Calculated properties

r2SCAN+rVV10 run on Cl-substituted anatase TiO2(001), with 7.0 O/nm² of the initially bare surface replaced by 2 Cl per O, 1.28 nm² slab cell (remark: a rebuilt layer, which a real surface needn't reach; from a provisional projection; the starting surface has a lower form) finished: mean ICOHP in the starting surface of the titanium–oxygen back bonds that remain intact, surface Ti subsequently bonded to 1 added Cl = -4.38 eV, post-modification mean ICOHP of surviving back bonds to O at surface Ti bonded to 1 added Cl = -4.71 eV
r2SCAN+rVV10 run on α-quartz SiO2(0001) slab with 9.7 F per nm², in which 1.4 O per nm² had each been exchanged for 2 F, 1.44 nm² slab cell (remark: from a provisional projection) finished: mean ICOHP in the starting surface of the silicon–oxygen back bonds that remain intact, surface Si subsequently bonded to 1 added F = -9.15 eV, post-modification mean ICOHP of surviving back bonds to O at surface Si bonded to 1 added F = -9.28 eV